Calculated properties

tantalum tungsten silicide (TaWSi<sub>4</sub>) in C2/m was studied in PBEsol, where its density of electronic states g(E) within roughly 0.2 eV on either side of the Fermi level equals 0.242 states/eV per atom.
A 2D sheet of niobium molybdenum telluride (NbMoTe<sub>4</sub>) (biaxial in-plane strain ε = +2%) was studied in LDA, where its density of electronic states g(E) within roughly 0.2 eV on either side of the Fermi level equals 0.781 states/eV per atom.
Within PBEsol, ordered LiFeP<sub>0.5</sub>As<sub>0.5</sub> in P4mm ((110) biaxial strain, ε<sub>∥</sub> = +3%, ε<sub>⊥</sub> = 0) is found to have a density of electronic states g(E) within roughly 0.2 eV on either side of the Fermi level of 0.564 states/eV per atom, a strain energy of 12.88 meV/atom and an average in-plane normal stress (+ tensile, − compressive) of 4.728 GPa.
Within PBE, tungsten hafnium oxide (WHfO<sub>4</sub>) in Cmmm is found to have a density of electronic states g(E) within roughly 0.2 eV on either side of the Fermi level of 0.747 states/eV per atom.
Within r2SCAN, hafnium vanadium oxide (HfVO<sub>4</sub>) in P-4m2 is found to have a density of electronic states g(E) within roughly 0.2 eV on either side of the Fermi level of 0.201 states/eV per atom, a spin polarization near the Fermi level of 100 % and a maximum local spin moment of 0.884 Bohr magnetons.
niccolite (nickel monoarsenide) was studied in SCAN, where its density of electronic states g(E) within roughly 0.2 eV on either side of the Fermi level equals 0.543 states/eV per atom.
Ta2W2MoN5 in C2 (at 2 GPa) was studied in PBE, where its density of electronic states g(E) within roughly 0.2 eV on either side of the Fermi level equals 0.404 states/eV per atom.
Within LDA, ordered InSe<sub>0.75</sub>S<sub>0.25</sub> in Pm-3m (uniaxial [111] strain of +3%) is found to have a density of electronic states g(E) within roughly 0.2 eV on either side of the Fermi level of 0.499 states/eV per atom and a tension-positive uniaxial stress of 1.213 GPa.